amorphous SiO2/largely crystalline HfO2 with an oxide layer of 75% Ti and 25% Yb / r2SCAN with HSE06's opening (remark: a learned potential made the glass; 4f levels left out) / calculated band gap of the slab 4.110 eV
largely disordered Zr3Y on amorphous ZrO2 with 2 O/nm² between them / r²SCAN (remark: a learned potential made the glass) / Φ$_{m}$ of the separated electrode 3.308 eV / unrelaxed W$_{sep}$ 4.292 J m-2
LuSi on Si(110), with segregated Ag / r2SCAN with HSE06 band edges (remark: this method failed its lab check) / φ$_{Bn}$ 0.52 eV / φ$_{Bp}$ 0.60 eV
crystalline Be on amorphous ZrO2 with 2 O/nm² between them / r²SCAN (remark: a learned potential made the glass; this method failed its lab check) / effective gate work function φ$_{m}$,eff 3.847 eV
tetragonal ZrO$_{2}$(101)/orthorhombic Ba$_{2}$ZnAs$_{2}$(010) / r2SCAN+rVV10 / work per unit area to separate the interface into two free surfaces 0.76 J m-2 / shortest interfacial contact distance 2.67 angstrom / interface dipole potential step ΔV 1.91 eV
tetragonal AlGaAs$_{2}$(100) [zincblende (110)]/cubic GaAs(110) / r2SCAN+rVV10 with dielectric-dependent hybrid r2SCAN band edges (remark: not checked against measurements) / valence band discontinuity ΔE$_{v}$ (positive if higher in AlGaAs$_{2}$) -0.29 eV / conduction band discontinuity ΔE$_{c}$ (positive if higher in AlGaAs$_{2}$) 0.22 eV [observed: the interface of GaAs with Al0.5Ga0.5As: valence band offset = 0.21 eV (in size, optical)]
CdS/Cd0.3125Zn0.6875Se interface, pseudomorphic on Cd0.3125Zn0.6875Se(001) / HSE06 + spin-orbit coupling / conduction band discontinuity ΔE$_{c}$ (positive if higher in Cd0.3125Zn0.6875Se) 0.399 eV / valence band discontinuity ΔE$_{v}$ (positive if higher in CdS) -0.579 eV / calculated E$_{g}$(CdS) 2.092 eV / calculated E$_{g}$(Cd0.3125Zn0.6875Se) 1.913 eV
cubic PbSe(111)/hexagonal MoSe$_{2}$(0001) / r2SCAN+rVV10 / work per unit area to separate the interface into two free surfaces 0.27 J m-2 / shortest interfacial contact distance 3.33 angstrom / interface dipole potential step ΔV -0.17 eV
hexagonal Pr(0001)/monoclinic Zn$_{2}$V$_{2}$O$_{7}$(021) / r2SCAN+rVV10 (remark: this method failed a lab check: work of separation) / work per unit area to separate the interface into two free surfaces 2.99 J m-2
Pnma GeS(100) on Pm-3m RbCaF3(100) / r2SCAN+rVV10 / work per unit area to separate the interface into two free surfaces 0.40 J m-2 / shortest interfacial contact distance 2.82 angstrom / interface dipole potential step ΔV 0.48 eV
Rh(111) bonded to Li-terminated γ-LiAlO2-type LiAlO$_{2}$(101) / r2SCAN+rVV10 with HSE06 band edges / φ$_{Bn}$ 3.12 eV
interface between largely disordered Al$_{3}$Ca and a-HfO$_{2}$ / r2SCAN with HSE06 band edges (remark: a learned potential made the glass; doubtful) / φ$_{Bp}$ 4.528 eV
P63/mcm Y5Ge3(0001) on P21/c Ba2Bi2O5(10-1) / r2SCAN+rVV10 / shortest interfacial contact distance 2.04 angstrom / interface dipole potential step ΔV 0.60 eV
orthorhombic ScGe$_{2}$(010)/tetragonal Ca$_{4}$Sb$_{2}$O(001) / r2SCAN+rVV10 (remark: this method failed a lab check: work of separation) / work per unit area to separate the interface into two free surfaces 1.06 J m-2
interface between crystalline CrW and a-Al$_{2}$O$_{3}$, with 7 interfacial O atoms per nm² / r²SCAN (remark: a learned potential made the glass; this method failed its lab check) / effective gate work function φ$_{m}$,eff 4.935 eV
hexagonal TiSe(10$\bar{1}$0)/trigonal Te(10$\bar{1}$0) / r2SCAN+rVV10 (remark: this method failed a lab check: work of separation) / work per unit area to separate the interface into two free surfaces 0.94 J m-2
monoclinic Nb$_{2}$O$_{5}$(100)/perovskite YScO$_{3}$(110) / r2SCAN+rVV10 with HSE06 band edges / valence band discontinuity ΔE$_{v}$ (positive if higher in Nb$_{2}$O$_{5}$) -0.85 eV / conduction band discontinuity ΔE$_{c}$ (positive if higher in Nb$_{2}$O$_{5}$) -3.04 eV
Im-3m K(110) on R-3m GaGeTe(0001) / r2SCAN+rVV10 (remark: this method failed a lab check: work of separation) / work per unit area to separate the interface into two free surfaces 0.44 J m-2
Cd$_{0.3125}$Mg$_{0.6875}$S$_{0.8125}$Se$_{0.1875}$/Mg$_{0.75}$Hg$_{0.25}$S interface, pseudomorphic on GaAs(001) / HSE06 + spin-orbit coupling / conduction band discontinuity ΔE$_{c}$ (positive if higher in Mg0.75Hg0.25S) -0.387 eV / valence band discontinuity ΔE$_{v}$ (positive if higher in Cd$_{0.3125}$Mg$_{0.6875}$S$_{0.8125}$Se$_{0.1875}$) 0.057 eV / calculated E$_{g}$(Cd$_{0.3125}$Mg$_{0.6875}$S$_{0.8125}$Se$_{0.1875}$) 3.210 eV / calculated E$_{g}$(Mg0.75Hg0.25S) 2.880 eV
interface between crystalline Tc$_{3}$Nb and a-HfO$_{2}$, with 2 interfacial O atoms per nm² / r2SCAN with HSE06 band edges (remark: a learned potential made the glass; doubtful) / φ$_{Bp}$ 3.676 eV
a-SnSrO$_{3}$/GaN / r2SCAN with hybrid band edges (remark: a learned potential made the glass) / valence band offset (barrier for holes) 1.005 eV
cubic MgAl$_{2}$O$_{4}$(110)/tetragonal InGaSb$_{2}$(100) [zincblende (110)] / r2SCAN+rVV10 with HSE06 band edges / valence band discontinuity ΔE$_{v}$ (positive if higher in MgAl$_{2}$O$_{4}$) -3.63 eV / conduction band discontinuity ΔE$_{c}$ (positive if higher in MgAl$_{2}$O$_{4}$) 3.53 eV
aluminum contact on germanium, Al(001)/Ge(001), with arsenic replacing germanium at the interface, 1.55×10¹⁴ per cm² / r²SCAN (remark: an idealized interface; this method failed its lab check) / substitutional impurity energy in the bulk of the germanium, referenced to the principal interfacial site 0.86 eV / relative energy ΔE (Ge site, Ge atomic layer 6, main interface site = 0) 0.68 eV / site energy when replacing a host atom in the third germanium atomic layer, with the main interface site taken as zero 0.38 eV / E$_{rel}$ (substitutional, Ge atomic layer 2, main interface site = 0) 0.19 eV / energy of the substitutional solute in the first atomic layer on the Ge side, relative to the primary interface site 0.00 eV / substitutional impurity energy in the bulk of the aluminum, referenced to the principal interfacial site 0.81 eV
Gd on Si(111) / r2SCAN with HSE06 band edges (remark: 4f levels left out) / φ$_{Bn}$ 0.30 eV / φ$_{Bp}$ 0.82 eV [observed: Gd on Si: Schottky barrier for electrons = 0.37 eV (n-type Si, contact is silicide formed by reaction of the metal)]